CCSD(T)//ωB97X-D3(BJ) predicts that gaseous Ta(NtBu)H (name: (tert-butylimido)hydridotantalum) (remark: not checked against measurements; a ground state's spin is unsure; lacks the spin-orbit correction) has a vertical IP of 6.60 eV and an adiabatic ionisation potential (AIP) of 6.54 eV.

r2SCAN-D4//ωB97X-D3(BJ) predicts that gaseous Ru(allyl)Cl(CO)3 (name: (allyl)tricarbonylchlororuthenium) (remark: not checked against measurements) has a vertical IP of 9.07 eV, an adiabatic ionisation potential (AIP) of 8.52 eV, an adiabatic electron affinity (AEA) for forming the rearranged anion of 1.40 eV and a vertical photodetachment energy of the anion in its rearranged form of 2.72 eV.